First-principles data

With HISS, we obtain for near-interface oxygen vacancy in a-HfO2/a-Al2O3 (mixed Al/Hf coordination (1 Al, 2 Hf), 0.9 Å inside a-HfO2 from interface 1, EF at the top of the a-HfO2 valence band, μ set by molecular O2) (remark: one site in one model; the defect moves or rebonds away from this site; not converged with the cell's size; a lower structure may be missing; not checked against measurements) a ΔHf (q = +2) of -2.63 eV.

With optB88-vdW//rev-vdW-DF2, we obtain for atomic N adsorbed on Ir(111) precovered with 1.9 hfac per nm² (1.61 nm² cell, hfac: hexafluoroacetylacetonate) (remark: the same calculation in rev-vdW-DF2 missed its lab check on clean surfaces) a ΔEf [NH3(g)/H2(g) reference] of 0.60 eV.

Calculations on SiH3 adsorption on NiSi(111) terminated by both Ni and Si, bearing 1.9 preadsorbed ethylcyclopentadienyl ligands per nm² (A = 1.54 nm²) with optB88-vdW//rev-vdW-DF2 (remark: the same calculation in rev-vdW-DF2 missed its lab check on clean surfaces) yield a ΔEf [SiH4(g)/H2(g) reference] of -0.92 eV.

Calculations on interstitial Zn near the a-SiO2/a-InGaZnO4 interface in structure model 2 (0.7 Å into the amorphous SiO2 from interface 1, bonded to 4 O at charge +2, bonded to 4 O at charge 0, Fermi level at the VBM of amorphous InGaZnO4, against hcp Zn) with DFT-r2SCAN (remark: one site in one model; includes a wider rearrangement of the stack; not checked against measurements) yield a ΔHf (q = +2) of -3.97 eV and a ΔHf (q = 0) of -0.27 eV.

With rev-vdW-DF2, we obtain for Sc(cyclo[C(CH2)CHCHCHCH])(MeCp)2 adsorbed on Sc/Si-terminated ScSi(010) (axes c < a < b) (remark: this method missed its lab check; an adsorbate's ring lies on the surface, and has nearly left its metal) a formation energy E_f with respect to solid scandium and gaseous CH4 and H2 of 13.54 eV.

Calculations on CH3CHI adsorbed on the Mo(110) surface with 2.3 preadsorbed acetylacetonate ligands per nm² (1.75 nm² cell, acac: acetylacetonate) with rev-vdW-DF2 (remark: this method missed its lab check on clean surfaces; an adsorbed state may be short-lived; the layer has a lower arrangement that the search missed) yield an E_f [CH4(g)/HI(g)/H2(g) reference] of 1.00 eV.

With optB88-vdW//rev-vdW-DF2, we obtain for Ni(cyclo[CCHCHCHCH])(CH2CHCH2) adsorbed at Ni2Al3(10-11) terminated by Al (remark: the same calculation in rev-vdW-DF2 missed its lab check; an adsorbate's ring lies on the surface, and has nearly left its metal) a formation energy E_f with respect to solid nickel and gaseous CH4 and H2 of 6.39 eV.

Calculations on interstitial hydrogen near the interface between amorphous SiO2 and monolayer MoS2 (0.4 Å into the monolayer MoS2 from interface 2, bonded to 1 O at charge +1, bonded to 1 S at charge -1, Fermi level at the VBM of monolayer MoS2, against H2 molecules) with HISS (remark: one site in one model; not checked against measurements) yield a ΔHf (q = +1) of -0.70 eV, a ΔHf (q = 0) of 1.37 eV and a ΔHf (q = -1) of 3.37 eV.

Calculations on V_O near the Al2O3/InP(001) interface (In-terminated InP) (5.8 Å into the amorphous Al2O3 from interface 1, the upper cation-terminated (001) face of InP against Al2O3, at a site bonded to 3 Al, Fermi level at the VBM of InP, against O2 molecules) with DFT-HSE06 (remark: one site in one model; not checked against measurements) yield a ΔHf (q = +1) of 4.58 eV and a ΔHf (q = 0) of 6.48 eV.

With optB88-vdW//rev-vdW-DF2, we obtain for CH3N(CH2)CH2CH2N(CH3)CH3/CoSi2(110) with mixed Co/Si termination (remark: the same calculation in rev-vdW-DF2 missed its lab check) an E_f [CH4(g)/NH3(g)/H2(g) reference] of 4.35 eV.

Calculations on CH3O adsorbed on Al-terminated D023-ZrAl3(110) with rev-vdW-DF2 (remark: this method missed its lab check) yield an E_f [CH4(g)/H2O(g)/H2(g) reference] of -0.66 eV.

With HISS, we obtain for C interstitial near the amorphous HfO2/amorphous InGaZn4O7 interface (1.7 Å into the amorphous InGaZn4O7 from interface 2, bonded to 3 O at charge +4, bonded to 2 O + 1 Zn at charge +2, Fermi level at the VBM of amorphous InGaZn4O7, against graphite) (remark: one site in one model; not checked against measurements) a ΔHf (q = +2) of -3.79 eV.

With DFT-r2SCAN, we obtain for In interstitial near the amorphous Al2O3/amorphous InGaZn4O7 interface (4.7 Å into the amorphous InGaZn4O7 from interface 2, bonded to 5 O at charge +3, Fermi level at the VBM of amorphous InGaZn4O7, against tetragonal In) (remark: one site in one model; includes a wider rearrangement of the stack; the defect moves or rebonds away from this site; not checked against measurements) a ΔHf (q = +3) of -3.51 eV.

With DFT-HSE06, we obtain for O interstitial near the amorphous HfO2/amorphous InGaZnO4 interface (3.2 Å into the amorphous HfO2 from interface 2, bonded to 1 Hf + 1 O at charge +2, bonded to 1 Ga + 2 In + 1 Zn at charge -2, Fermi level at the VBM of amorphous InGaZnO4, against O2 molecules) (remark: one site in one model; its depth differs with its charge; not checked against measurements) a ΔHf (q = +1) of 0.19 eV.

With HISS, we obtain for a gallium vacancy near the interface of SiO2 with the two polar faces of GaN (1.2 Å into the GaN from interface 2, the N face, (000-1), of GaN against SiO2, at a site bonded to 4 N, Fermi level at the VBM of GaN, against α-Ga) (remark: one site in one model; the defect moves or rebonds away from this site; not converged with the cell's size; an unsure charge correction; a hybrid's energy for a metal is a doubtful reference; not checked against measurements) a ΔHf (q = -3) of 13.14 eV.

With r2SCAN+rVV10//rev-vdW-DF2, we obtain for CH3O adsorbed on Rh(111) precovered with 1.9 (Cp) per nm² (1.57 nm² cell) (remark: the same calculation in rev-vdW-DF2 missed its lab check on clean surfaces; the slab's lower magnetic state isn't used) an E_f [CH4(g)/H2O(g)/H2(g) reference] of 0.96 eV.

With RPBE//rev-vdW-DF2, we obtain for CH3CC adsorbed on the AlCl-precovered (4.9 nm⁻²), Al/Rh-terminated RhAl(110) surface (A = 1.01 nm²) (remark: the same calculation in rev-vdW-DF2 missed its lab check on clean surfaces) a ΔEf [CH4(g)/H2(g) reference] of 5.02 eV and an adsorption energy difference from the bare surface (positive if weaker) of 0.62 eV.

With RPBE//rev-vdW-DF2, we obtain for atomic N adsorbed on Al/Cu-terminated η2-CuAl(001) (axes b < c < a) (remark: the same calculation in rev-vdW-DF2 missed its lab check) a ΔEf [NH3(g)/H2(g) reference] of 0.77 eV.

Calculations on HCO adsorbed on Ru(0001) precovered with 1.3 dmpd per nm² (1.59 nm² cell, dmpd: 2,4-dimethylpentadienyl) with r2SCAN+rVV10//rev-vdW-DF2 (remark: the same calculation in rev-vdW-DF2 missed its lab check on clean surfaces; an adsorbed state may be short-lived) yield an E_f [CH4(g)/H2O(g)/H2(g) reference] of 1.22 eV.

Calculations on one added water molecule (whole or as two hydroxyls) in amorphous In-Ga oxide (In:Ga = 1:5) (at a site beside a void where it rests at charge 0 as two hydroxyls, with O bonded to Ga at 1.97 Å, Ga at 2.12 Å, and O bonded to Ga at 1.93 Å, In at 2.17 Å, Fermi level at the conduction band minimum, against water vapour) with DFT-r2SCAN (remark: a learned potential made the glass; not checked against measurements, and a related check on crystals missed; without dispersion; one site in one model) yield a charged-state formation energy (q = 0) of -1.17 eV.

Calculations on an O vacancy near the interface of amorphous HfO2 on monolayer WS2 (site with bonds to 3 Hf in the amorphous HfO2 layer, 1.6 Å from interface 2, EF at the top of the monolayer WS2 valence band, with respect to O2 molecules) with HISS (remark: one site in one model; the defect moves or rebonds away from this site; not converged with the cell's size; a lower structure may be missing; not checked against measurements) yield a ΔHf (q = +2) of -0.70 eV.

With DFT-HSE06, we obtain for interstitial O near the interface of monoclinic HfO2(001) on amorphous SiO2 (5.4 Å into the amorphous SiO2 from interface 2, bonded to 2 Si at charge 0, bonded to 2 Si at charge -2, Fermi level at the VBM of monoclinic HfO2, against O2 molecules) (remark: one site in one model; the defect moves or rebonds away from this site; not checked against measurements) a ΔHf (q = 0) of 1.95 eV and a ΔHf (q = -1) of 4.59 eV.

With RPBE//rev-vdW-DF2, we obtain for SiH3 adsorbed on Pt(111) (remark: the same calculation in rev-vdW-DF2 missed its lab check) a ΔEf [SiH4(g)/H2(g) reference] of -0.75 eV.

Calculations on Al(Me-amd)I adsorbed on Al-terminated NiAl(100) (Me-amd: N,N'-dimethylacetamidinate) with optB88-vdW//rev-vdW-DF2 (remark: the same calculation in rev-vdW-DF2 missed its lab check; some starts fell apart, so it may be short-lived) yield an E_f [Al(s)/CH4(g)/NH3(g)/HI(g)/H2(g) references] of -0.97 eV.

Calculations on CH2CCHC/RuAl(110) with mixed Al/Ru termination with optB88-vdW//rev-vdW-DF2 (remark: the same calculation in rev-vdW-DF2 missed its lab check) yield a ΔEf [CH4(g)/H2(g) reference] of 4.39 eV.

Calculations on Al(CH3CH(CH2)CH3)3I adsorbed on Al/Cu-terminated θ-CuAl2(101) with optB88-vdW//rev-vdW-DF2 (remark: the same calculation in rev-vdW-DF2 missed its lab check) yield a formation energy referenced to solid Al and gas-phase CH4, HI and H2 of 4.72 eV.

With r2SCAN+rVV10//rev-vdW-DF2, we obtain for SiBr2CH3 adsorbed on Si-terminated ZrSi2(021) (axes c < a < b) (remark: the same calculation in rev-vdW-DF2 missed its lab check) a ΔE_form (ref. CH4(g), SiH4(g), HBr(g), H2(g)) of -2.81 eV.

With HISS, we obtain for near-interface oxygen vacancy in a-ZrO2/a-Al2O3 (at a depth of 0.0 Å in amorphous Al2O3 from interface 1, with 2 Al and 1 Zr nearest neighbors, EF = E_VBM of a-ZrO2, relative to molecular O2) (remark: one site in one model; a lower structure may be missing; not checked against measurements) a ΔHf (q = +2) of -4.17 eV.

Calculations on atomic C adsorbed on Al-terminated γ-TiAl(110) precovered with 17.5 Al per nm² (A = 1.37 nm²) with RPBE//rev-vdW-DF2 (remark: the same calculation in rev-vdW-DF2 missed its lab check on clean surfaces) yield a ΔEf [CH4(g)/H2(g) reference] of 2.61 eV and an adsorption energy difference from the bare surface (positive if weaker) of 0.97 eV.

Calculations on oxygen vacancy near the GeO2/Ge(110) interface (0.3 Å into the amorphous GeO2 from interface 1, site bonded to 2 Ge, EF at the VBM of Ge, vs. O2 molecules) with DFT-r2SCAN (remark: one site in one model; a charge may be bound only by the small cell; not checked against measurements) yield a ΔHf (q = -2) of 4.02 eV.

Calculations on a neutral Al vacancy in Al1 Sc1 (Pm-3m) (element-rich limits at μi = μi(pure element) or where a vacancy formation energy reaches zero, other compounds neglected) with DFT-r2SCAN (remark: not checked against measurements) yield a defect formation energy (Sc-rich) of 0.45 eV and a defect formation energy (Al-rich) of 1.44 eV.

With DFT-HSE06, we obtain for an O vacancy near the interface of HfO2 on Ge(001) (0.4 Å into the amorphous HfO2 from interface 1, the upper (001) face of Ge against HfO2, at a site bonded to 2 Ge + 1 Hf, Fermi level at the VBM of Ge, against O2 molecules) (remark: one site in one model; not checked against measurements) a ΔHf (q = 0) of 3.07 eV and a ΔHf (q = -2) of 4.68 eV.